r²SCAN run on tetragonal BaTiO3 finished: cohesive energy = 6.46 eV per atom
r²SCAN run on orthorhombic LuFeO3 (space group Pnma, orthorhombic) finished: cohesive energy = 6.25 eV per atom
RPA run on cubic TlCl (space group Pm-3m, cubic), r2SCAN+rVV10 optimized structure finished: cohesive energy = 2.85 eV per atom; vs observed: cohesive energy = 2.6 eV per atom
r²SCAN run on scheelite-type CaMoO4 (space group I41/a, tetragonal) finished: cohesive energy = 5.92 eV per atom
r²SCAN+rVV10 run on CrF2 (space group P21/c) finished: cohesive energy = 4.55 eV per atom; vs observed: cohesive energy = 4.75 eV per atom (heats of formation)
r²SCAN+rVV10 run on β-Nb3Br8 finished: cohesive energy = 4.05 eV per atom
r²SCAN run on NaCl-type HfC finished: cohesive energy = 8.12 eV per atom; vs observed: cohesive energy = 8.505 eV per atom (NaCl type)
r²SCAN run on rock-salt CsF (space group Fm-3m, cubic) finished: cohesive energy = 3.63 eV per atom; vs observed: cohesive energy = 169 kcal/mol, or 3.66 eV per atom (six-coordinate structure)
r²SCAN run on tetragonal Ti2Ag (space group I4/mmm, tetragonal) finished: cohesive energy = 4.11 eV per atom
r²SCAN+rVV10 run on 1T-VCl2 finished: cohesive energy = 4.29 eV per atom; vs observed: cohesive energy = 3.98 eV per atom (heats of formation)
r²SCAN+rVV10 run on σ-Ta2Al (space group P42/mnm) finished: cohesive energy = 7.10 eV per atom
r²SCAN+rVV10 run on monoclinic Ba2V4Te3O18 (space group C2/c, monoclinic) finished: cohesive energy = 5.37 eV per atom
r²SCAN+rVV10 run on C15 ZrZn2 (space group Fd-3m) finished: cohesive energy = 3.50 eV per atom
r²SCAN run on hexagonal Sc5Ga3 (space group P63/mcm, hexagonal) finished: cohesive energy = 4.17 eV per atom
r²SCAN+rVV10 run on monoclinic InBr3 (space group C2/m, monoclinic) finished: cohesive energy = 2.78 eV per atom; vs observed: cohesive energy = 2.59 eV per atom (heats of formation)
r²SCAN+rVV10 run on CsCl-type IrAl finished: cohesive energy = 6.69 eV per atom